First-principles data

sulvanite (Cu3VS4) (temperature: 300, doping: 20) was studied in r²SCAN, where its p-type Nv*K* at 300 K and a carrier density of 10²⁰ cm⁻³ equals 4.0, its power factor S²σ at optimal hole doping at 300 K for a relaxation time of 10 fs equals 16.8 μW/(cm K²), its best-axis power factor S²σ at optimal hole doping at 300 K for a relaxation time of 10 fs equals 16.8 μW/(cm K²) and its ratio of the maximum p-type power factor along the best axis to the worst-axis power factor at the same carrier concentration and 300 K equals 1.0.